DFT results

Q: What does r2SCAN+rVV10 give for AlCuP₂S₆ in No. 5?
A: The net moment is 0.00 μB per atom.

Task: estimate the r²SCAN result for O₆₄Si₃₁V in No. 5 (remark: the magnetic order is undecided).
Answer: net moment 0.01 μB per atom

Task: estimate the r2SCAN+rVV10 result for Hf3Ni4As4 in Immm.
Answer: net moment 0.00 μB per atom

Q: What does r²SCAN give for NSi₃Zr₅ in No. 193?
A: The net moment is 0.00 μB per atom.

Task: estimate the r²SCAN result for AsSiTe₂Ti₂ in No. 115.
Answer: net moment 0.00 μB per atom

Q: What does r²SCAN give for Co₄Ga₃Mn in No. 42?
A: The net moment is 0.00 μB per atom.

Q: What does r²SCAN give for Fe7Al3 in P4/mmm?
A: The net moment is 0.00 μB per atom.

Task: estimate the r²SCAN result for Ca₆O₈Ti in No. 225.
Answer: net moment 0.00 μB per atom

Task: estimate the r²SCAN result for Cu₂In₂MgS₅ in No. 8.
Answer: net moment 0.00 μB per atom

Task: estimate the r2SCAN+rVV10 result for Ag2CdGeTe2Se2 in C2.
Answer: net moment 0.00 μB per atom

Task: estimate the r2SCAN+U result for Ca2CoTaO6 in P21/m.
Answer: net moment 0.00 μB per atom

Q: What does r²SCAN give for Cu₈O₄₀Ti₁₅W in No. 1 (remark: the magnetic order is undecided)?
A: The net moment is 0.09 μB per atom.